[r²SCAN] CaIr2O5 (P-1): crystal density = 7.96 g/cm^3, cohesive energy (E_coh) = 5.26 eV atom⁻¹
[r²SCAN] Nb₄GaC₃ (P6₃/mmc): crystal density = 7.69 g/cm^3, energy relative to the most stable decomposition products = -14 meV per atom, cohesive energy (E_coh) = 7.09 eV atom⁻¹, density of states at the Fermi energy = 0.28 per eV per atom
[r²SCAN] BaO (P4/nmm): crystal density = 6.21 g/cm^3, cohesive energy (E_coh) = 5.09 eV atom⁻¹ [measured: BaO (Fm-3m): cohesive energy 983 kJ/mol (298 K, standard enthalpy of atomisation); BaO (halite type, Fm-3m): density 6.02 g/cm³]
[r2SCAN+U] SrCaFe(PO₄)₂ (P-1): crystal density = 3.76 g/cm^3, energy relative to the most stable decomposition products = 15 meV per atom
[r2SCAN+rVV10] Si₂CO₂ (P1): crystal density = 2.47 g/cm^3, energy relative to the most stable decomposition products = 74 meV per atom, cohesive energy (E_coh) = 6.50 eV atom⁻¹
[r²SCAN] LaAlGe₃ (R3m): crystal density = 5.28 g/cm^3, cohesive energy (E_coh) = 4.29 eV atom⁻¹, density of states at the Fermi energy = 0.064 per eV per atom
[r²SCAN] TiMnCo4Ge2 (R-3m): crystal density = 8.46 g/cm^3, energy relative to the most stable decomposition products = 9 meV per atom, cohesive energy (E_coh) = 4.71 eV atom⁻¹, density of states at the Fermi energy = 0.24 per eV per atom
[r2SCAN+U] HfW4O12 (I4/mmm): crystal density = 8.52 g/cm^3, energy relative to the most stable decomposition products = 119 meV per atom